First-principles data

[r2SCAN] orthorhombic BaAgIn2 [Cmcm, #63]: principal EFG component V_zz at the In site = 6.84 ×10²¹ V/m², asymmetry parameter of the electric field gradient at In = 0.80, size of the In NMR quadrupolar coupling C_Q = 128 MHz, max. NQR freq. (In) = 20.1 MHz
[r2SCAN] tetragonal BaNiIn6 [P4/mmm, #123]: principal EFG component V_zz at the Ba site = 4.89 ×10²¹ V/m², asymmetry parameter of the electric field gradient at Ba = 0.00, size of the Ba NMR quadrupolar coupling C_Q = 27.9 MHz, max. NQR freq. (Ba) = 13.9 MHz, principal EFG component V_zz at the Ni site = -1.74 ×10²¹ V/m², asymmetry parameter of the electric field gradient at Ni = 0.00
[r2SCAN] orthorhombic LiLaCe2N4 [Cmcm, #63]: principal EFG component V_zz at the Li site = 0.104 ×10²¹ V/m², asymmetry parameter of the electric field gradient at Li = 0.04, size of the Li NMR quadrupolar coupling C_Q = 0.101 MHz, max. NQR freq. (Li) = 0.050 MHz, principal EFG component V_zz at the La site = 8.98 ×10²¹ V/m², asymmetry parameter of the electric field gradient at La = 0.29
[r2SCAN+rVV10] Se [C2221]: principal EFG component V_zz at the Se site = -54.8 ×10²¹ V/m², asymmetry parameter of the electric field gradient at Se = 0.43